We ran DFT (PBEsol) on V₃B₈ (001) in No. 12 and found that its surface energy is 2.9 J/m2. When Y₃Cu₂Al₇ in No. 166 is calculated with r2SCAN meta-GGA, the energy of formation is -0.5 eV/atom. We ran r2SCAN meta-GGA on MgZn₂O₃ (101̄0) in No. 156 and found that its surface energy is 1.2 J/m2. We ran r2SCAN+rVV10 on SC16 GaAs in Pa-3 and found that its bulk modulus is 71 GPa. Experimentally, GaAs (zincblende, F-43m) has a bulk modulus of 75.5 GPa (300 K). When Mg4NiO5 in R-3m is calculated with r2SCAN+U, the shear modulus is 121 GPa and the Young's modulus is 294 GPa. When Sr₂ZnAs₂ in No. 62 (temperature: 300) is calculated with Boltzmann equation in PET-MAD, on a structure that the potential relaxed and DFT didn't, the mean lattice thermal conductivity at 300 K by the Boltzmann equation in a learned potential is 1.57 W/(m K), the lattice thermal conductivity in its best direction at 300 K by the Boltzmann equation in a learned potential is 1.70 W/(m K), the lattice thermal conductivity in its worst direction at 300 K by the Boltzmann equation in a learned potential is 1.49 W/(m K), the ratio of the best direction's lattice thermal conductivity to the worst's at 300 K by the Boltzmann equation in a learned potential is 1.14, the mean lattice thermal conductivity with one isotope of each element at 300 K by the Boltzmann equation in a learned potential is 1.58 W/(m K) and the mean width of the phonons, as a share of their frequency, at 300 K by the Boltzmann equation in a learned potential is 1.80 %. We ran HSE06 hybrid DFT on Hg₅CdS₆ in No. 5 and found that its calculated band gap is 2.5 eV. When Sc2BC2 in I4/mmm is calculated with r2SCAN meta-GGA, the resistivity at 300 K of a square wire 8 nm wide in r2SCAN is 19.0 μΩ cm. We ran r2SCAN meta-GGA on Ta5As4Se in P-6m2 and found that its net moment is 0.0 μB/atom. We ran r2SCAN meta-GGA on α-MgH2 in P42/mnm (temperature: 300) and found that its lattice thermal conductivity in its best direction at 300 K by the Boltzmann equation in r2SCAN is 47.84 W/(m K), its mean lattice thermal conductivity with one isotope of each element at 300 K by the Boltzmann equation in r2SCAN is 44.21 W/(m K), its share of the heat-carrying phonons' scattering that is by four-phonon collisions at 300 K by the Boltzmann equation in r2SCAN is 5.1 %, its free path beyond which half of the heat is carried at 300 K by the Boltzmann equation in r2SCAN is 39.7 nm, its lattice thermal conductivity along a at 300 K by the Boltzmann equation in r2SCAN is 32.62 W/(m K) and its lattice thermal conductivity along b at 300 K by the Boltzmann equation in r2SCAN is 32.62 W/(m K). We ran AMSET without the carriers' screening of phonons (r2SCAN's bands fitted to HSE06's, with spin-orbit coupling) on scandium(III) selenide in No. 70 (temperature: 900, bands: hse06, carriers: electrons, doping: 19) and found that its Seebeck coefficient with 10¹⁹ electrons per cm³ at 900 K by AMSET is -447 μV/K, its peak power factor with electrons at 900 K by AMSET is 14.3 μW/(cm K²), its peak power factor with electrons at 900 K by AMSET along the best axis is 17.3 μW/(cm K²), its ratio of the best axis's peak power factor with electrons at 900 K by AMSET to the worst axis's at that doping is 1.4 and its peak figure of merit with electrons at 900 K for an assumed lattice is 0.82. When AlSn₂NbO₆ in No. 146 is calculated with TASK, the calculated excess of the least direct gap over the band gap in TASK is 0.32 eV. We ran r2SCAN, of the electrons alone, at long wavelengths on lithium indium telluride in No. 33 and found that its birefringence is 0.047 and its refractive index is 2.515. We ran r2SCAN meta-GGA on Cu₂Si₂As₃P in No. 31 and found that its bulk modulus is 85 GPa. We ran r2SCAN+D4 on Pu₂Te₅ in No. 63 (remark: the magnetic order is undecided) and found that its net moment is 1.4 μB/atom. We ran r2SCAN meta-GGA on silicon phosphide (110) in No. 87 (remark: may be polar) and found that its surface energy is 0.7 J/m2. We ran r2SCAN meta-GGA on Zr₃CuO (001) in No. 63 and found that its surface energy is 1.9 J/m2. We ran r2SCAN meta-GGA on Tc₂Os₃C (0001) in No. 194 and found that its work function is 5.8 eV. We ran r2SCAN meta-GGA on the (010) surface of AuSi2P3 in Imm2 and found that its ionization energy is 5.3 eV. When Mn₅H₂F₈ in No. 12 is calculated with r2SCAN+U, the volume is 13 Å³/atom. We ran DFT (PBEsol) on Os₂TiAl (210) in No. 225 and found that its surface energy is 3.1 J/m2. When Ti₄NbCN₄ in No. 139 is calculated with phonons alone in r2SCAN, at 300 K, the mean free path of electrons at 300 K in r2SCAN is 3.2 nm. When Zn₂PI in No. 122 is calculated with DD-r2SCANH with spin-orbit coupling, the excess of the least direct gap over the band gap by DD-r2SCANH is 0.00 eV. We ran r2SCAN meta-GGA on V₂MoN₃ in No. 187 and found that its energy of formation is -1.1 eV/atom.